When CsI (CsCl structure, Pm-3m) is measured, the longitudinal speed of sound is 2.212 km/s (polycrystal, derived from elastic constants and density, VRH average). When CsI (CsCl type, Pm-3m) is measured, the shear modulus is 7.37 GPa (286 K, Hill average from single-crystal constants, ultrasonic pulse) and the Poisson's ratio is 0.255 (286 K, Hill average from single-crystal constants, ultrasonic pulse). When CsI (cubic, Pm-3m) is measured, the Young's modulus is 18 GPa (polycrystal, 293 K). At the DFT (LDA) level, rock-salt cesium iodide shows a modulus of rigidity (Hill average) of 5.16 GPa, a Hill Young's modulus EH of 13.73 GPa, a total energy with respect to the CsCl structure type of 38.22 meV per atom, a Voigt-Reuss-Hill Poisson ratio ν_VRH of 0.330 and a polycrystalline longitudinal sound velocity of 2.207 km s⁻¹. According to PET-MAD-S 1.6 (machine-learned potential), Ag2CaS4Sn (space group No. 121) has a modulus of rigidity (Hill average) of 6.74 GPa, a Hill Young's modulus EH of 19.20 GPa, a second-order elastic constant C11 of 65.88 GPa, a second-order elastic constant C12 of 57.28 GPa, a second-order elastic constant C13 of 44.80 GPa and a second-order elastic constant C33 of 37.78 GPa. According to PET-MAD-S 1.6 (machine-learned potential), AgH2KRb4Te2 (space group No. 139) has a modulus of rigidity (Hill average) of 9.10 GPa, a Hill Young's modulus EH of 23.48 GPa, a maximum zone-centre vibrational frequency of the computational cell of 1342 cm⁻¹, a Voigt-Reuss-Hill Poisson ratio ν_VRH of 0.290, a polycrystalline longitudinal sound velocity of 2.787 km s⁻¹ and a transverse wave speed cT in a polycrystalline solid of 1.516 km s⁻¹. At the MACE-MPA-0 (machine-learned potential) level, Cd5MgTe7Zn (space group No. 160) shows a modulus of rigidity (Hill average) of 12.43 GPa, a Hill Young's modulus EH of 33.27 GPa, a second-order elastic constant C11 of 54.51 GPa, a second-order elastic constant C12 of 25.86 GPa, a second-order elastic constant C13 of 21.87 GPa and a second-order elastic constant C33 of 61.33 GPa. At the PBEsol+D3 level, P2SeTe2 (space group No. 166) shows a modulus of rigidity (Hill average) of 33.75 GPa, a Hill Young's modulus EH of 83.19 GPa, a second-order elastic constant C11 of 129.7 GPa, a second-order elastic constant C12 of 28.61 GPa and a second-order elastic constant C13 of 29.36 GPa. According to DFT (LDA), ordered In0.2Al0.8P0.8Sb0.2 (space group No. 160) has a modulus of rigidity (Hill average) of 40.78 GPa, a Hill Young's modulus EH of 103.8 GPa, a second-order elastic constant C11 of 138.1 GPa, a second-order elastic constant C12 of 48.24 GPa and a second-order elastic constant C13 of 40.33 GPa. According to SevenNet-l3i5 (machine-learned potential), TaMo2SiC4 (space group P3m1) (remark: doubtful: it relaxed to a cell whose proportions differ from the given one's by over 8%) has a modulus of rigidity (Hill average) of 41.29 GPa, a Hill Young's modulus EH of 117.0 GPa, a second-order elastic constant C11 of 325.2 GPa, a second-order elastic constant C12 of 292.4 GPa, a second-order elastic constant C13 of 124.7 GPa and a second-order elastic constant C33 of 387.9 GPa. At the PET-MAD-S 1.6 (machine-learned potential) level, Al3AsSb2 (space group Imm2) shows a modulus of rigidity (Hill average) of 31.64 GPa, a Hill Young's modulus EH of 79.75 GPa, a Voigt-Reuss-Hill Poisson ratio ν_VRH of 0.260, a Vickers hardness predicted by an empirical model of 4.778 GPa, a polycrystalline longitudinal sound velocity of 4.901 km s⁻¹ and a transverse wave speed cT in a polycrystalline solid of 2.791 km s⁻¹.